Q: What does rev-vdW-DF2 give for AlH2(acac) adsorbed on Al/Rh-terminated RhAl(110) (acac: acetylacetonate) (remark: this method missed its lab check on binding energies)?
A: The ΔG_ads (harmonic approximation, 200 °C, 10 Pa) is -1.83 eV, the ΔG_ads (harmonic approximation, 300 °C, 10 Pa) is -1.55 eV and the ΔG_ads (harmonic approximation, 400 °C, 10 Pa) is -1.28 eV.

Task: estimate the r2SCAN+rVV10//rev-vdW-DF2 result for CH3NH2 adsorbed on Si-terminated PtSi(011) (axes b < a < c) (remark: the same calculation in rev-vdW-DF2 missed its lab check on binding energies).
Answer: ΔG_ads (harmonic approximation, 200 °C, 10 Pa) -0.48 eV, ΔG_ads (harmonic approximation, 300 °C, 10 Pa) -0.23 eV and ΔG_ads (harmonic approximation, 400 °C, 10 Pa) 0.01 eV

Task: estimate the RPBE//rev-vdW-DF2 result for SiH3F* on Mo(111) (remark: the same calculation in rev-vdW-DF2 missed its lab check on binding energies; some starts fell apart, so it may be short-lived).
Answer: ΔG_ads (harmonic approximation, 200 °C, 10 Pa) 0.20 eV, ΔG_ads (harmonic approximation, 300 °C, 10 Pa) 0.44 eV and ΔG_ads (harmonic approximation, 400 °C, 10 Pa) 0.68 eV

Q: What does rev-vdW-DF2 give for adsorbed CH3Cl on Al-terminated Al3Ti(110) (remark: this method missed its lab check on binding energies)?
A: The ΔG_ads (harmonic approximation, 200 °C, 10 Pa) is 0.71 eV, the ΔG_ads (harmonic approximation, 300 °C, 10 Pa) is 0.90 eV and the ΔG_ads (harmonic approximation, 400 °C, 10 Pa) is 1.10 eV.

Task: estimate the optB88-vdW//rev-vdW-DF2 result for adsorbed SiI2 on the Ni-terminated (100) surface of δ-Ni2Si (axis convention b < a < c) (remark: the same calculation in rev-vdW-DF2 missed its lab check on binding energies; a bond is so stretched that an adsorbate may be little more than its pieces).
Answer: ΔG_ads (harmonic approximation, 200 °C, 10 Pa) -2.14 eV, ΔG_ads (harmonic approximation, 300 °C, 10 Pa) -1.87 eV and ΔG_ads (harmonic approximation, 400 °C, 10 Pa) -1.61 eV

Q: What does RPBE//rev-vdW-DF2 give for CF3C(O)CCOH* on Ir(211) (remark: the same calculation in rev-vdW-DF2 missed its lab check on binding energies)?
A: The ΔG_ads (harmonic approximation, 200 °C, 10 Pa) is -1.11 eV, the ΔG_ads (harmonic approximation, 300 °C, 10 Pa) is -0.78 eV and the ΔG_ads (harmonic approximation, 400 °C, 10 Pa) is -0.46 eV.

Task: estimate the optB88-vdW//rev-vdW-DF2 result for adsorbed C2H4 on Si-terminated Mo5Si3(110) (remark: the same calculation in rev-vdW-DF2 missed its lab check on binding energies).
Answer: ΔG_ads (harmonic approximation, 200 °C, 10 Pa) -0.18 eV, ΔG_ads (harmonic approximation, 300 °C, 10 Pa) 0.07 eV and ΔG_ads (harmonic approximation, 400 °C, 10 Pa) 0.32 eV

Task: estimate the optB88-vdW//rev-vdW-DF2 result for AlCp adsorbed on Al/Ir-terminated IrAl(110) (remark: the same calculation in rev-vdW-DF2 missed its lab check on binding energies).
Answer: ΔG_ads (harmonic approximation, 200 °C, 10 Pa) -2.02 eV, ΔG_ads (harmonic approximation, 300 °C, 10 Pa) -1.77 eV and ΔG_ads (harmonic approximation, 400 °C, 10 Pa) -1.53 eV

Q: What does r2SCAN+rVV10//rev-vdW-DF2 give for Ni(iPr-dad)2 adsorbed on Ni(111) (iPr-dad: 1,4-diisopropyl-1,4-diazabutadiene) (remark: the same calculation in rev-vdW-DF2 missed its lab check on binding energies)?
A: The ΔG_ads (harmonic approximation, 200 °C, 10 Pa) is -1.31 eV, the ΔG_ads (harmonic approximation, 300 °C, 10 Pa) is -0.97 eV and the ΔG_ads (harmonic approximation, 400 °C, 10 Pa) is -0.64 eV.

Task: estimate the RPBE//rev-vdW-DF2 result for c-CH(SiH3)CHCHCHCH on CoSi(100) with mixed Co/Si termination (remark: the same calculation in rev-vdW-DF2 missed its lab check on binding energies; some starts fell apart, so it may be short-lived).
Answer: ΔG_ads (harmonic approximation, 200 °C, 10 Pa) 0.68 eV, ΔG_ads (harmonic approximation, 300 °C, 10 Pa) 0.97 eV and ΔG_ads (harmonic approximation, 400 °C, 10 Pa) 1.25 eV

Q: What does RPBE//rev-vdW-DF2 give for AlCl2I on Al-terminated θ-CuAl2(001) (remark: the same calculation in rev-vdW-DF2 missed its lab check on binding energies)?
A: The ΔG_ads (harmonic approximation, 200 °C, 10 Pa) is 0.08 eV, the ΔG_ads (harmonic approximation, 300 °C, 10 Pa) is 0.34 eV and the ΔG_ads (harmonic approximation, 400 °C, 10 Pa) is 0.60 eV.

Task: estimate the rev-vdW-DF2 result for Al/Sc-terminated Al3Sc(111) with adsorbed Al(C2H5)Cl2 (remark: this method missed its lab check on binding energies).
Answer: ΔG_ads (harmonic approximation, 200 °C, 10 Pa) -0.49 eV, ΔG_ads (harmonic approximation, 300 °C, 10 Pa) -0.22 eV and ΔG_ads (harmonic approximation, 400 °C, 10 Pa) 0.04 eV